DFT results

Calculations on RbTlHg2F8 in P2/m with r2SCAN shifted to the HSE06 gap yield a refractive index n (λ → ∞) of 1.65, an electronic dielectric constant of 2.71, a refractive index at a wavelength of 589 nm of 1.67, an optical birefringence (λ → ∞) of 0.097, a Δn at 589 nm of 0.101 and a V<sub>d</sub> of 34.

With DFT (r2SCAN), we obtain for intermetallic Sc<sub>4</sub>Pd<sub>3</sub>Au<sub>2</sub> in C2/m, No. 12 an interband ε<sub>2</sub> at 3 eV of 11 and an interband ε<sub>2</sub> at 5 eV of 9.7.

Calculations on intermetallic Zr<sub>11</sub>Fe<sub>4</sub>Zn<sub>9</sub> in Cmmm, No. 65 with DFT (r2SCAN) yield an average QTAIM atomic volume of Zr of 16.1 Å^3, an average QTAIM atomic volume of Fe of 17.7 Å^3 and an average QTAIM atomic volume of Zn of 19.5 Å^3.

Calculations on titanium platinum selenide (Ti<sub>6</sub>PtSe<sub>2</sub>) in P-62m, No. 189 with DFT (r2SCAN) yield an interband ε<sub>2</sub> at 3 eV of 17 and an interband ε<sub>2</sub> at 5 eV of 6.7.

Calculations on YScMg2Ag4 in R-3m with DFT (r2SCAN) yield an interband ε<sub>2</sub> at 3 eV of 6.6 and an interband ε<sub>2</sub> at 5 eV of 7.6.

With DFT (r2SCAN), we obtain for intermetallic Y<sub>5</sub>Ir<sub>2</sub>Ag in I4/mcm, No. 140 a width of the energy range where the principal components of Re ε differ in sign of 0.00 eV and an average interband ε₂ between 800 and 2500 nm of 43.

Calculations on Cu2BCl6 in Ibam with r2SCAN+U+rVV10 yield a copper electric field gradient (V<sub>zz</sub>) of 10.6 ×10²¹ V/m², a Cu-site field-gradient asymmetry parameter of 0.25, a magnitude of C<sub>Q</sub>(Cu) of 56.1 MHz, a highest ν<sub>NQR</sub>(Cu) of 28.4 MHz and a boron electric field gradient (V<sub>zz</sub>) of 0.03 ×10²¹ V/m².

With DFT (r2SCAN), we obtain for skutterudite PrRu4Sb12 a shortest Ru–Sb distance of 2.63 Å and a shortest Pr–Sb distance of 3.51 Å.